Simulation summary

Within B3LYP-D4/C-PCM, the second activated complex formed as HBr splits the indium–nitrogen bond of In(OH)2(H2O)-NH2 (a cluster mimicking InN) in aqueous solution (3 further explicit waters, etchant at 1 mol/L, its parts already together, a path on which the metal first binds the new group; at this point: In-N breaks) is found to have an In-N bond distance (bond to the leaving group) of 3.148 Å and an absolute value of the imaginary frequency of 110 cm-1. Within B3LYP-D4/C-PCM, the first transition state in the aqueous cleavage of the In-N bond of In(OH)2(H2O)-NH2 (a cluster model of InN) by HBr (3 further explicit waters, etchant at 1 mol/L, its parts already together, a path on which the metal first binds the new group; at this point: In-Br forms) is found to have an In-N bond distance (bond to the leaving group) of 2.222 Å, an absolute value of the imaginary frequency of 43 cm-1, an In-Br distance (forming bond) of 3.386 Å and an entering group–reaction centre–leaving group angle of 150 °. Within PBE0-D3(BJ), gaseous [In(NEtMe)]2 is found to have a central-atom-to-ligand In-N distance of 2.355 Å, a q_IAO of the central In of 0.34 e, a central-atom In charge from Bader charge analysis of 0.62 e and an internuclear distance between the central atoms of 3.631 Å. Within ωB97X-D3(BJ), gaseous In(NH2)2⁻ (singlet, anion of: diamidoindium) is found to have a central atom–ligand distance d(In–N) of 2.158 Å and a ∠N–In–N of 92 °. Within B3LYP-D4/C-PCM, the intermediate in the aqueous cleavage of the In-N bond of In(OH)F(H2O)-NHIn(OH)2(H2O) (a cluster model of InN) by HF with H3O⁺ (3 further explicit waters, etchant at 1 mol/L, its parts already together, a path on which the metal first binds the new group; at this point: with the bond whole and a new group other than water on the metal) is found to have an In-N bond distance (bond to the leaving group) of 2.191 Å. the intermediate in the aqueous cleavage of the In-N bond of [In(OH)3-NH2]⁻ (a cluster model of InN in an alkali) by F⁻ (3 further explicit waters, etchant at 1 mol/L, a path on which the metal first binds the new group; at this point: with the bond whole and a new group other than water on the metal) was studied in B3LYP-D4/C-PCM (remark: continuum solvation is poor at so high a charge), where its In-N bond distance (bond to the leaving group) equals 2.329 Å, its In–F distance to the incoming group equals 2.240 Å and its bond angle between the newly attached and departing groups equals 82 °. Within B3LYP-D4/C-PCM, the second activated complex formed as HCl splits the indium–nitrogen bond of In(OH)2(H2O)-NH2 (a cluster mimicking InN) in aqueous solution (3 further explicit waters, etchant at 1 mol/L, its parts already together, a path on which the metal first binds the new group; at this point: In-N breaks) is found to have an In-N bond distance (bond to the leaving group) of 2.991 Å and an absolute value of the imaginary frequency of 161 cm-1. the reaction intermediate for cleavage of the In–N bond in In(OH)F(H2O)-NHIn(OH)2(H2O) (InN cluster model) by HCl in aqueous solution (3 further explicit waters, etchant at 1 mol/L, its parts already together, a path on which the metal first binds the new group; at this point: with the bond whole and a new group other than water on the metal) was studied in B3LYP-D4/C-PCM, where its In-N bond distance (bond to the leaving group) equals 2.179 Å, its In–Cl distance to the incoming group equals 2.435 Å and its bond angle between the newly attached and departing groups equals 127 °. the third intermediate in the aqueous oxidation of the In-N bond of In(OH)2(H2O)-NH2 (a cluster model of InN) by Br2 (3 further explicit waters, etchant at 1 mol/L, multistep oxidation; at this point: with the bond whole and a new group other than water on the metal after the oxidant has split) was studied in B3LYP-D4/C-PCM, where its In-N bond distance (bond to the leaving group) equals 2.380 Å, its In–Br distance to the incoming group equals 2.559 Å and its bond angle between the newly attached and departing groups equals 95 °. the transition state in the aqueous cleavage of the In-N bond of In(OH)F(H2O)-NHIn(OH)2(H2O) (a cluster model of InN) by water (3 further explicit waters, in pure water, hydrolysis; at this point: In-N breaks) was studied in B3LYP-D4/C-PCM, where its In-N bond distance (bond to the leaving group) equals 3.283 Å and its absolute value of the imaginary frequency equals 100 cm-1. aqueous [In(OH)3-NH2]⁻ (reactant state, dash marks the bond to be attacked) was studied in B3LYP-D4/C-PCM (remark: continuum solvation is poor at so high a charge), where its In-N bond distance (bond to the leaving group) equals 2.097 Å. the second intermediate in the aqueous cleavage of the In-N bond of [In(OH)3-NH2]⁻ (a cluster model of InN in an alkali) by HF2⁻ (3 further explicit waters, etchant at 1 mol/L, a path on which the metal first binds the new group; at this point: with the bond whole and a new group other than water on the metal) was studied in B3LYP-D4/C-PCM (remark: continuum solvation is poor at so high a charge), where its In-N bond distance (bond to the leaving group) equals 2.311 Å. Within ωB97X-D3(BJ), gaseous In(NH2) (name: amidoindium) is found to have an In–N distance of 2.069 Å. gaseous In(NEtMe)2⁻ (singlet, anion of: bis(ethylmethylamido)indium) was studied in ωB97X-D3(BJ), where its central atom–ligand distance d(In–N) equals 2.180 Å and its ∠N–In–N equals 95 °. Within ωB97X-D3(BJ), gaseous In(NCO)2⁻ (singlet, anion of: bis(isocyanato)indium) is found to have a central atom–ligand distance d(In–N) of 2.225 Å and a ∠N–In–N of 92 °. the second transition state in the aqueous oxidation of the In-N bond of In(OH)2(H2O)-NH2 (a cluster model of InN) by H2O2 (3 further explicit waters, etchant at 1 mol/L, multistep oxidation; at this point: In-O forms, N-O forms, In-N breaks and O-O breaks) was studied in B3LYP-D4/C-PCM, where its In-N bond distance (bond to the leaving group) equals 3.359 Å, its absolute value of the imaginary frequency equals 443 cm-1, its In-O distance (forming bond) equals 2.324 Å and its entering group–reaction centre–leaving group angle equals 84 °. gaseous In(NMe2)2(OiPr) was studied in PBE0-D3(BJ), where its central-atom-to-ligand In-N distance equals 2.004 Å, its central-atom-to-ligand In-O distance equals 1.994 Å, its q_IAO of the central In equals 1.14 e and its central-atom In charge from Bader charge analysis equals 1.68 e.